{"compound": "ferroelectric orthorhombic HfO2", "system": "F substituting for O complexed with Sc substituting for Hf, charge -1, spin 1/2, on the O site with 3 Hf at a mean 2.10 Å, about C1 symmetry, nucleus: F with 1 Sc at 2.14 Å and 2 Hf at 2.18 to 2.32 Å, part of the defect, 2.32 Å from the atom with the most spin", "method": "hybrid DFT (HSE06)", "remark": "this charge is never the stable one; the electron may be partly the host's own; in a test radical the isotropic part was over 25% off the all-electron value", "isotropic ¹⁹F hyperfine coupling constant [MHz]": 269, "¹⁹F axial hyperfine parameter (A∥ − a_iso)/2 [MHz]": 33.2}